Computed values

We ran r2SCAN+U on LaTi3O6 [Cc] (remark: the magnetic order is undecided) and found that its largest atomic moment is 0.66 μB and its magnetisation is 0.00 T.
We ran PBEsol+DMFT at 600 K with a fixed double counting, paramagnetic on hexagonal CrGa$_6$Ti$_{11}$ [P$\bar{6}$2m] and found that its paramagnet's gap by DMFT is 0.0 eV, its mass enhancement by DMFT is 1.49, its electronic heat capacity coefficient γ by DMFT, per formula unit is 105.1 mJ/(mol K²), its instantaneous local moment by DMFT is 2.87 μB and its lasting local moment by DMFT is 1.92 μB.
When monoclinic LaN$_6$NbTa$_2$ [P2$_1$/c] is calculated with DFT-r2SCAN, the formation energy is -1.35 eV per atom.
We ran derived from G0W0 from HSE06 on KNa13LaTcSi4O20 [I-4] (start: HSE06) and found that its widening of HSE06's gap by G0W0 is 2.28 eV.
When α-NbO$_2$ [I4$_1$/a] is calculated with G0W0 from r2SCAN, before the exciton, the theoretical band gap by G0W0, before the exciton is 1.25 eV.
When a (110)-oriented surface of tetragonal Ba$_2$LaNb$_4$O$_{15}$Ru [P4/mbm] is calculated with DFT-r2SCAN, the surface energy is 1.07 J/m².
We ran DFT-r2SCAN on monoclinic P$_3$Sc$_2$Y$_2$Zr [P2$_1$/c] and found that its density is 4.65 g/cm³, its energy above competing phases is 70 meV/atom, its cohesive energy is 5.34 eV/atom and its states at Fermi level is 0.56 per eV per atom.
We ran DFT-r2SCAN on monoclinic Ga$_3$O$_6$Sc [P2$_1$/m] and found that its formation energy is -2.52 eV per atom.
When monoclinic HfN$_4$Si$_2$ [P2$_1$/c] is calculated with r2SCAN+rVV10, the theoretical least direct gap is 3.34 eV.
When triclinic B$_2$Cu$_3$Si$_3$ [P$\bar{1}$] is calculated with DFT-r2SCAN, the energy above competing phases is 70 meV/atom, the cohesive energy is 4.74 eV/atom and the states at Fermi level is 0.11 per eV per atom.
We ran r2SCAN+rVV10 on orthorhombic BiFeNi$_2$ [Pmna] and found that its theoretical band gap is 0.00 eV.
We ran DFT-PBEsol on a (116)-oriented surface of tetragonal Fe$_2$LaSi$_2$ [I4/mmm] (nonmagnetic calculation) and found that its work function is 3.80 eV.